Calculated properties

| compound | system | functional | remark | Ga height above the topmost atoms of the clean surface [Å] | Ga displacement from the ideal lattice site [Å] | closest gallium–titanium contact distance [Å] | net Bader charge of Ga [e] | Δr_max (host atoms) [Å] |
|---|---|---|---|---|---|---|---|---|
| Ga in place of one N atom in the top plane of the TiN(100) surface | Ga relaxes off the site | rev-vdW-DF2 | run without spin, though it may be magnetic | 1.30 | 1.30 | 2.64 | -0.83 | 0.14 |